Formula, Symmetry, Functional, Remark, Energy of formation [eV/atom]
ordered Sn0.5Si0.5C, "R3m, #160", PBE+D3(BJ), doubtful: it includes the strain energy of another functional's geometry, 0.37
Sc2Bi2AsCl, "P3m1, #156", MACE-MPA-0 (machine-learned potential), doubtful: it includes the strain energy of another functional's geometry, -0.63